First-principles data

LDA run on Mg4La5Al in P4/mmm, tetragonal, neutral magnesium on the aluminum site, 40-site supercell, all Δμ = 0 relative to the elemental phases (remark: doubtful: it includes the strain energy of another functional's geometry) finished: formation enthalpy = 0.33 eV
HSE06 run on RuCoNi in C2/m, (100) surface, 10.5 Å film finished: theoretical band gap = 0.00 eV
r2SCAN run on RuTlOCl4, freestanding sheet finished: workfunction = 6.85 eV
r2SCAN run on Ta2Zn3Al3 in Pmmm, orthorhombic, neutral zinc on the aluminum site (site 2 of 3), 32-atom supercell finished: average nearest-neighbor outward relaxation at the defect site = -0.005 Å, largest host-atom relaxation distance = 0.023 Å
r2SCAN run on RaCd2P2 in I4/mmm, tetragonal, neutral phosphorus vacancy, 25-site supercell, all Δμ = 0 relative to the elemental phases finished: formation enthalpy = 1.94 eV
PBEsol run on Ti2RuCoSi2 in Pmn21 finished: θD from the mean sound velocity = 527.8 K
r2SCAN run on AgNiTe2 in R-3m, rhombohedral, lead dopant on a silver site, 1/7 substitution finished: D(E) averaged from about 0.4 eV below to about 0.4 eV above EF = 0.566 states/eV per atom
LDA run on fluorite-type AuIn2, (311) surface plane, t_film = 9.9 Å finished: workfunction = 4.46 eV
rVV10 run on W2Mo3S2Se8 in Cm, monoclinic, freestanding sheet, number of layers: 1 finished: effective mass of electrons = 0.53 m_e
HSEsol run on AlSCl, neutral aluminum vacancy in a sheet, 36-atom supercell (remark: doubtful) finished: E_vac − E_CBM = 6.82 eV
HSE06 run on Cd4S3Te in Pm, monoclinic, neutral sulfur on the tellurium site, 32-atom supercell finished: theoretical largest spacing between adjacent energy levels near the Fermi level = 1.471 eV, theoretical E_gap (HOMO-LUMO) = 1.471 eV
PBEsol run on HfTi5C3 in C2/m, monoclinic, neutral hafnium vacancy, 36-site supercell, all Δμ = 0 relative to the elemental phases finished: formation enthalpy = 5.03 eV
PBEsol run on Cs2AgNbSe4 in Fddd, orthorhombic, tungsten dopant on a niobium site, 1/4 substitution finished: substitutional energy = 2.46 eV
r2SCAN run on Y4Rh3Pt in P4/mmm, tetragonal, neutral rhodium vacancy (site 1 of 3), 32-atom supercell finished: D(E) averaged from about 0.4 eV below to about 0.4 eV above EF = 0.491 states/eV per atom
PBEsol run on TiAl in R-3m, rhombohedral finished: ΔEf = -0.10 eV per atom [lab value: TiAl (P4/mmm): formation enthalpy -73 kJ/mol (from fcc Al and alpha-Ti)]
r2SCAN run on Na2PbI4 in Cmmm, orthorhombic, antimony dopant on a lead site, 1/4 substitution finished: a-axis length = 9.175 Å, c-axis length = 4.595 Å, average distance from the impurity site to the 6 nearest atoms = 3.233 Å, relative change in volume per atom = -0.359 %
BEEF-vdW run on HgZn3STe3 in P3m1, trigonal, (11-20) surface plane, t_film = 6.4 Å finished: E_vac − E_VBM = 5.63 eV
r2SCAN run on Ag3SbF12 in P-1, triclinic, neutral silver vacancy (2-fold site), 32-atom supercell finished: average nearest-neighbor outward relaxation at the defect site = 0.331 Å, largest host-atom relaxation distance = 0.350 Å
HSE06 run on Ti4AuSbN2 in P-6m2, hexagonal, lead dopant on an antimony site, 1/4 substitution finished: substitutional energy = 0.54 eV
BEEF-vdW run on PdIn in Pm-3m, cubic, hafnium dopant on an indium site, 1/16 substitution finished: substitutional energy = -0.61 eV
LDA run on SrPdP in P-6m2, (11-20) surface, 10.2 Å film finished: D(E) averaged from about 0.2 eV below to about 0.2 eV above EF = 0.580 states/eV per atom
r2SCAN run on Ti3Ni4Ge2Si2 in C2/m, Au substituting for Ni, 1 in 12 finished: substitutional energy = 1.68 eV
HSEsol run on YAl in Pm-3m, cubic, (110) surface plane, t_film = 12.6 Å finished: D(E) averaged from about 0.2 eV below to about 0.2 eV above EF = 0.336 states/eV per atom
TASK run on Bi2STeI2 in Pm, monoclinic, freestanding sheet, 3-layer (remark: doubtful) finished: E_vac − E_VBM = 6.46 eV